Crystal	Symmetry	Theory	Cell volume per atom [Å3/atom]
K₂ScPuO₆	Fm-3m, #225	r²SCAN+U	13.9
Ca₂MgUS₆	P2₁/c, #14	r²SCAN	22.6